Relaxed structures from a DFT study of cyclo[C(CH2CH3)CH2CH2CH2CH] adsorbed on Rh(100)

They can include metastable forms and reference structures, such as a clean host or a free molecule. Learned potentials proposed many of the starting structures, and made any amorphous part.

A slab (C7H12Rh80), relaxed in rev-vdW-DF2 with the first 48 atoms held:
99
Lattice="10.7803 0 0 0 10.7803 0 0 0 25" pbc="T T F"
Rh 0 0 6
Rh 2.695 0 6
Rh 5.39 0 6
Rh 8.085 0 6
Rh 0 2.695 6
Rh 2.695 2.695 6
Rh 5.39 2.695 6
Rh 8.085 2.695 6
Rh 0 5.39 6
Rh 2.695 5.39 6
Rh 5.39 5.39 6
Rh 8.085 5.39 6
Rh 0 8.085 6
Rh 2.695 8.085 6
Rh 5.39 8.085 6
Rh 8.085 8.085 6
Rh 1.347 1.347 7.906
Rh 4.043 1.347 7.906
Rh 6.738 1.347 7.906
Rh 9.433 1.347 7.906
Rh 1.347 4.043 7.906
Rh 4.043 4.043 7.906
Rh 6.738 4.043 7.906
Rh 9.433 4.043 7.906
Rh 1.347 6.738 7.906
Rh 4.043 6.738 7.906
Rh 6.738 6.738 7.906
Rh 9.433 6.738 7.906
Rh 1.347 9.433 7.906
Rh 4.043 9.433 7.906
Rh 6.738 9.433 7.906
Rh 9.433 9.433 7.906
Rh 0 0 9.811
Rh 2.695 0 9.811
Rh 5.39 0 9.811
Rh 8.085 0 9.811
Rh 0 2.695 9.811
Rh 2.695 2.695 9.811
Rh 5.39 2.695 9.811
Rh 8.085 2.695 9.811
Rh 0 5.39 9.811
Rh 2.695 5.39 9.811
Rh 5.39 5.39 9.811
Rh 8.085 5.39 9.811
Rh 0 8.085 9.811
Rh 2.695 8.085 9.811
Rh 5.39 8.085 9.811
Rh 8.085 8.085 9.811
Rh 1.342 1.345 11.733
Rh 4.04 1.347 11.729
Rh 6.74 1.348 11.741
Rh 9.43 1.347 11.743
Rh 1.349 4.041 11.726
Rh 4.039 4.041 11.725
Rh 6.737 4.045 11.732
Rh 9.429 4.045 11.734
Rh 1.346 6.736 11.727
Rh 4.046 6.737 11.727
Rh 9.426 6.743 11.744
Rh 1.349 9.429 11.729
Rh 4.041 9.43 11.728
Rh 6.734 9.429 11.743
Rh 9.435 9.434 11.741
Rh 6.744 6.742 11.751
Rh 5.368 0.012 13.547
Rh 5.377 5.378 13.544
Rh 0.018 0.01 13.56
Rh 2.693 2.692 13.556
Rh 5.388 2.703 13.553
Rh 8.084 2.702 13.559
Rh 10.779 2.704 13.553
Rh 0.006 5.382 13.551
Rh 2.694 5.392 13.554
Rh 8.093 5.383 13.568
Rh 0.017 8.064 13.553
Rh 2.694 8.083 13.554
Rh 5.371 8.074 13.564
Rh 8.105 8.13 13.647
Rh 2.693 10.777 13.553
Rh 8.055 10.762 13.607
C 7.72 10.174 15.62
H 10.57 10.278 15.609
H 7.459 5.871 15.664
C 8.025 8.719 15.721
H 5.981 7.954 15.751
H 6.653 10.424 15.77
H 10.101 7.907 15.943
H 8.887 1.191 16.226
C 6.92 7.874 16.357
C 9.395 8.616 16.424
C 8.698 0.147 16.52
C 9.945 10.045 16.514
C 7.239 6.408 16.617
H 6.387 5.893 17.083
H 8.119 6.282 17.265
H 6.661 8.359 17.323
H 9.23 8.223 17.445
H 10.612 10.201 17.374
H 8.262 0.172 17.541

A slab (C7H12Rh80), relaxed in rev-vdW-DF2 with the first 48 atoms held:
99
Lattice="10.7803 0 0 0 10.7803 0 0 0 25" pbc="T T F"
Rh 0 0 6
Rh 2.695 0 6
Rh 5.39 0 6
Rh 8.085 0 6
Rh 0 2.695 6
Rh 2.695 2.695 6
Rh 5.39 2.695 6
Rh 8.085 2.695 6
Rh 0 5.39 6
Rh 2.695 5.39 6
Rh 5.39 5.39 6
Rh 8.085 5.39 6
Rh 0 8.085 6
Rh 2.695 8.085 6
Rh 5.39 8.085 6
Rh 8.085 8.085 6
Rh 1.347 1.347 7.906
Rh 4.043 1.347 7.906
Rh 6.738 1.347 7.906
Rh 9.433 1.347 7.906
Rh 1.347 4.043 7.906
Rh 4.043 4.043 7.906
Rh 6.738 4.043 7.906
Rh 9.433 4.043 7.906
Rh 1.347 6.738 7.906
Rh 4.043 6.738 7.906
Rh 6.738 6.738 7.906
Rh 9.433 6.738 7.906
Rh 1.347 9.433 7.906
Rh 4.043 9.433 7.906
Rh 6.738 9.433 7.906
Rh 9.433 9.433 7.906
Rh 0 0 9.811
Rh 2.695 0 9.811
Rh 5.39 0 9.811
Rh 8.085 0 9.811
Rh 0 2.695 9.811
Rh 2.695 2.695 9.811
Rh 5.39 2.695 9.811
Rh 8.085 2.695 9.811
Rh 0 5.39 9.811
Rh 2.695 5.39 9.811
Rh 5.39 5.39 9.811
Rh 8.085 5.39 9.811
Rh 0 8.085 9.811
Rh 2.695 8.085 9.811
Rh 5.39 8.085 9.811
Rh 8.085 8.085 9.811
Rh 6.737 1.347 11.741
Rh 9.432 1.35 11.724
Rh 1.352 1.352 11.725
Rh 1.354 4.045 11.727
Rh 9.43 4.046 11.723
Rh 1.346 6.739 11.725
Rh 4.044 6.736 11.733
Rh 6.735 6.739 11.733
Rh 9.433 6.74 11.725
Rh 1.346 9.431 11.724
Rh 4.044 9.437 11.733
Rh 6.728 9.447 11.742
Rh 9.429 9.431 11.726
Rh 4.05 1.347 11.75
Rh 4.055 4.032 11.753
Rh 6.722 4.029 11.753
Rh 8.111 2.712 13.549
Rh 10.775 2.696 13.541
Rh 2.689 5.409 13.546
Rh 8.089 5.402 13.547
Rh 2.672 10.765 13.541
Rh 0.004 0.004 13.55
Rh 2.663 2.695 13.568
Rh -0.001 5.388 13.553
Rh 5.39 5.4 13.56
Rh -0.001 8.086 13.554
Rh 2.694 8.085 13.553
Rh 5.39 8.087 13.555
Rh 8.085 8.081 13.553
Rh 5.395 10.757 13.607
Rh 8.115 10.767 13.553
Rh 5.389 2.717 13.743
H 2.865 2.413 15.512
H 4.735 0.531 15.625
C 5.493 1.349 15.56
H 7.954 2.907 15.654
H 7.552 0.5 15.752
C 5.009 2.687 15.842
C 3.572 2.951 16.221
H 3.35 4.029 16.155
C 6.817 1.145 16.284
H 6.225 4.468 16.296
C 7.34 2.565 16.529
C 6.078 3.43 16.642
H 6.602 0.633 17.242
H 8.008 2.64 17.399
C 3.184 2.407 17.605
H 3.369 1.324 17.668
H 5.751 3.488 17.698
H 2.116 2.583 17.794
H 3.755 2.903 18.404

A slab (C7H12Rh80), relaxed in rev-vdW-DF2 with the first 48 atoms held:
99
Lattice="10.7803 0 0 0 10.7803 0 0 0 25" pbc="T T F"
Rh 0 0 6
Rh 2.695 0 6
Rh 5.39 0 6
Rh 8.085 0 6
Rh 0 2.695 6
Rh 2.695 2.695 6
Rh 5.39 2.695 6
Rh 8.085 2.695 6
Rh 0 5.39 6
Rh 2.695 5.39 6
Rh 5.39 5.39 6
Rh 8.085 5.39 6
Rh 0 8.085 6
Rh 2.695 8.085 6
Rh 5.39 8.085 6
Rh 8.085 8.085 6
Rh 1.347 1.347 7.906
Rh 4.043 1.347 7.906
Rh 6.738 1.347 7.906
Rh 9.433 1.347 7.906
Rh 1.347 4.043 7.906
Rh 4.043 4.043 7.906
Rh 6.738 4.043 7.906
Rh 9.433 4.043 7.906
Rh 1.347 6.738 7.906
Rh 4.043 6.738 7.906
Rh 6.738 6.738 7.906
Rh 9.433 6.738 7.906
Rh 1.347 9.433 7.906
Rh 4.043 9.433 7.906
Rh 6.738 9.433 7.906
Rh 9.433 9.433 7.906
Rh 0 0 9.811
Rh 2.695 0 9.811
Rh 5.39 0 9.811
Rh 8.085 0 9.811
Rh 0 2.695 9.811
Rh 2.695 2.695 9.811
Rh 5.39 2.695 9.811
Rh 8.085 2.695 9.811
Rh 0 5.39 9.811
Rh 2.695 5.39 9.811
Rh 5.39 5.39 9.811
Rh 8.085 5.39 9.811
Rh 0 8.085 9.811
Rh 2.695 8.085 9.811
Rh 5.39 8.085 9.811
Rh 8.085 8.085 9.811
Rh 1.356 1.348 11.749
Rh 6.735 1.349 11.725
Rh 4.04 1.351 11.745
Rh 9.435 1.35 11.722
Rh 6.735 4.045 11.722
Rh 9.439 4.045 11.726
Rh 1.349 6.736 11.733
Rh 4.039 6.74 11.732
Rh 6.739 6.741 11.724
Rh 9.434 6.736 11.727
Rh 1.349 9.437 11.732
Rh 4.032 9.448 11.742
Rh 6.734 9.432 11.726
Rh 9.431 9.429 11.723
Rh 1.36 4.032 11.758
Rh 4.028 4.03 11.751
Rh 8.089 0.004 13.549
Rh 8.084 2.696 13.542
Rh 5.396 5.403 13.546
Rh 10.756 10.768 13.54
Rh 5.416 2.714 13.551
Rh 10.752 2.682 13.557
Rh 2.706 5.405 13.556
Rh 8.079 5.387 13.552
Rh 10.769 5.409 13.557
Rh -0.001 8.089 13.553
Rh 2.694 8.089 13.555
Rh 5.39 8.082 13.553
Rh 8.085 8.085 13.554
Rh 2.695 10.762 13.603
Rh 5.42 10.767 13.553
Rh 2.689 2.727 13.755
H 1.995 0.58 15.632
C 2.785 1.363 15.556
H 0.185 2.54 15.634
H 5.301 2.826 15.648
H 4.814 0.428 15.718
H 0.788 5.082 15.68
C 2.356 2.718 15.868
C 4.108 1.096 16.264
C 0.941 3.001 16.332
H 3.65 4.437 16.384
C 4.689 2.487 16.527
C 0.6 4.462 16.588
C 3.463 3.392 16.681
H 10.322 4.58 16.861
H 3.881 0.576 17.215
H 0.789 2.427 17.271
H 5.376 2.521 17.384
H 1.216 4.893 17.392
H 3.138 3.41 17.741

A slab (C7H12Rh80), relaxed in rev-vdW-DF2 with the first 48 atoms held:
99
Lattice="10.7803 0 0 0 10.7803 0 0 0 25" pbc="T T F"
Rh 0 0 6
Rh 2.695 0 6
Rh 5.39 0 6
Rh 8.085 0 6
Rh 0 2.695 6
Rh 2.695 2.695 6
Rh 5.39 2.695 6
Rh 8.085 2.695 6
Rh 0 5.39 6
Rh 2.695 5.39 6
Rh 5.39 5.39 6
Rh 8.085 5.39 6
Rh 0 8.085 6
Rh 2.695 8.085 6
Rh 5.39 8.085 6
Rh 8.085 8.085 6
Rh 1.347 1.347 7.906
Rh 4.043 1.347 7.906
Rh 6.738 1.347 7.906
Rh 9.433 1.347 7.906
Rh 1.347 4.043 7.906
Rh 4.043 4.043 7.906
Rh 6.738 4.043 7.906
Rh 9.433 4.043 7.906
Rh 1.347 6.738 7.906
Rh 4.043 6.738 7.906
Rh 6.738 6.738 7.906
Rh 9.433 6.738 7.906
Rh 1.347 9.433 7.906
Rh 4.043 9.433 7.906
Rh 6.738 9.433 7.906
Rh 9.433 9.433 7.906
Rh 0 0 9.811
Rh 2.695 0 9.811
Rh 5.39 0 9.811
Rh 8.085 0 9.811
Rh 0 2.695 9.811
Rh 2.695 2.695 9.811
Rh 5.39 2.695 9.811
Rh 8.085 2.695 9.811
Rh 0 5.39 9.811
Rh 2.695 5.39 9.811
Rh 5.39 5.39 9.811
Rh 8.085 5.39 9.811
Rh 0 8.085 9.811
Rh 2.695 8.085 9.811
Rh 5.39 8.085 9.811
Rh 8.085 8.085 9.811
Rh 1.348 1.347 11.731
Rh 6.742 1.348 11.726
Rh 9.431 1.346 11.727
Rh 4.043 1.351 11.731
Rh 1.354 4.047 11.743
Rh 4.036 4.047 11.748
Rh 6.734 4.042 11.73
Rh 9.434 4.04 11.728
Rh 1.347 6.74 11.742
Rh 4.046 6.737 11.742
Rh 6.738 6.733 11.729
Rh 9.432 6.734 11.728
Rh 1.35 9.432 11.744
Rh 4.04 9.434 11.741
Rh 6.741 9.433 11.728
Rh 9.438 9.43 11.733
Rh 5.391 2.681 13.549
Rh 10.764 5.37 13.55
Rh 5.412 8.102 13.545
Rh 0.001 0.008 13.554
Rh 2.695 0.013 13.559
Rh 5.393 0.008 13.552
Rh 0.001 2.688 13.552
Rh 2.693 2.693 13.56
Rh 8.086 2.697 13.556
Rh 2.684 5.432 13.64
Rh 5.417 5.383 13.568
Rh 8.09 5.388 13.553
Rh 2.722 8.072 13.61
Rh 8.087 8.082 13.553
Rh 10.763 8.094 13.561
Rh 8.086 10.777 13.556
H 4.896 5.337 15.588
H 0.201 7.454 15.639
C 3.057 7.519 15.633
C 2.831 6.054 15.706
H 4.107 7.834 15.778
H 0.813 5.122 15.894
H 3.731 4.138 16.198
C 3.984 5.21 16.243
H 1.778 9.234 16.246
C 1.475 5.85 16.408
C 0.845 7.245 16.533
C 2.037 8.205 16.538
H 1.655 5.42 17.411
H 0.183 7.348 17.405
H 2.474 8.257 17.557
C 4.432 5.593 17.662
H 4.759 6.642 17.707
H 5.276 4.96 17.972
H 3.62 5.454 18.391

A slab (C7H12Rh80), relaxed in rev-vdW-DF2 with the first 48 atoms held:
99
Lattice="10.7803 0 0 0 10.7803 0 0 0 25" pbc="T T F"
Rh 0 0 6
Rh 2.695 0 6
Rh 5.39 0 6
Rh 8.085 0 6
Rh 0 2.695 6
Rh 2.695 2.695 6
Rh 5.39 2.695 6
Rh 8.085 2.695 6
Rh 0 5.39 6
Rh 2.695 5.39 6
Rh 5.39 5.39 6
Rh 8.085 5.39 6
Rh 0 8.085 6
Rh 2.695 8.085 6
Rh 5.39 8.085 6
Rh 8.085 8.085 6
Rh 1.347 1.347 7.906
Rh 4.043 1.347 7.906
Rh 6.738 1.347 7.906
Rh 9.433 1.347 7.906
Rh 1.347 4.043 7.906
Rh 4.043 4.043 7.906
Rh 6.738 4.043 7.906
Rh 9.433 4.043 7.906
Rh 1.347 6.738 7.906
Rh 4.043 6.738 7.906
Rh 6.738 6.738 7.906
Rh 9.433 6.738 7.906
Rh 1.347 9.433 7.906
Rh 4.043 9.433 7.906
Rh 6.738 9.433 7.906
Rh 9.433 9.433 7.906
Rh 0 0 9.811
Rh 2.695 0 9.811
Rh 5.39 0 9.811
Rh 8.085 0 9.811
Rh 0 2.695 9.811
Rh 2.695 2.695 9.811
Rh 5.39 2.695 9.811
Rh 8.085 2.695 9.811
Rh 0 5.39 9.811
Rh 2.695 5.39 9.811
Rh 5.39 5.39 9.811
Rh 8.085 5.39 9.811
Rh 0 8.085 9.811
Rh 2.695 8.085 9.811
Rh 5.39 8.085 9.811
Rh 8.085 8.085 9.811
Rh 1.346 1.342 11.724
Rh 4.046 1.349 11.731
Rh 6.738 1.35 11.735
Rh 9.428 1.351 11.735
Rh 1.346 4.045 11.732
Rh 4.042 4.047 11.742
Rh 6.736 4.038 11.736
Rh 9.431 4.047 11.742
Rh 1.347 6.739 11.732
Rh 4.043 6.734 11.746
Rh 6.736 6.739 11.74
Rh 9.434 6.738 11.738
Rh 1.347 9.434 11.727
Rh 4.044 9.43 11.731
Rh 6.737 9.434 11.729
Rh 9.433 9.434 11.73
Rh 0.014 2.695 13.549
Rh 2.68 2.69 13.546
Rh 2.686 8.095 13.549
Rh 8.094 8.093 13.547
Rh 2.697 0.002 13.555
Rh 10.779 0 13.556
Rh 5.369 2.679 13.571
Rh 8.105 2.679 13.577
Rh 0.002 5.391 13.558
Rh 2.685 5.383 13.561
Rh 5.408 5.374 13.631
Rh 8.055 5.383 13.61
Rh 0.002 8.084 13.554
Rh 5.389 8.097 13.563
Rh 5.39 10.775 13.555
Rh 8.083 10.773 13.555
H 5.365 3.131 15.54
H 8.105 3.152 15.552
C 7.398 5.275 15.614
C 5.901 5.292 15.702
H 3.243 6.365 15.728
H 5.606 7.435 15.806
H 7.876 6.201 15.976
C 5.505 3.947 16.319
C 7.899 3.999 16.287
C 5.319 6.528 16.394
C 3.819 6.543 16.662
H 8.855 4.138 16.81
H 4.548 3.969 16.857
H 3.505 7.521 17.055
C 6.722 3.546 17.163
H 6.747 2.475 17.412
H 3.516 5.775 17.388
H 5.855 6.652 17.359
H 6.722 4.119 18.106
